DFT results

Q: What does r2SCAN give for CaMg2Ni (Cmcm)?
A: The unscreened plasma energy of the conduction electrons is 4.87 eV, the smallest principal value of unscreened ħω_p is 4.11 eV, the energy of the lowest plasmon mode is 10.51 eV, the localized surface plasmon resonance quality factor −ε1/ε2 at 633 nm is 0.66, the opaque-surface solar absorptance α_sol is 29 % and the T_vis of a 10 nm film is 29 %.

Task: estimate the r2SCAN result for CoSnAs (P21/c).
Answer: unscreened plasma energy of the conduction electrons 3.22 eV, smallest principal value of unscreened ħω_p 2.40 eV, energy of the lowest plasmon mode 17.47 eV, opaque-surface solar absorptance α_sol 44 %, T_vis of a 10 nm film 18 % and hyperbolic spectral bandwidth Δ(ħω) 0.00 eV

Task: estimate the r2SCAN result for MgRhPtAl (F-43m).
Answer: unscreened plasma energy of the conduction electrons 5.52 eV, energy of the lowest plasmon mode 18.58 eV, localized surface plasmon resonance quality factor −ε1/ε2 at 633 nm 0.23, opaque-surface solar absorptance α_sol 41 %, T_vis of a 10 nm film 33 % and average imaginary part of the interband relative permittivity (800–2500 nm) 24

Task: estimate the r2SCAN result for Mg6AuGa (I4/mmm).
Answer: unscreened plasma energy of the conduction electrons 6.59 eV, smallest principal value of unscreened ħω_p 5.07 eV, energy of the lowest plasmon mode 11.64 eV, localized surface plasmon resonance quality factor −ε1/ε2 at 633 nm 1.9, opaque-surface solar absorptance α_sol 16 % and T_vis of a 10 nm film 20 %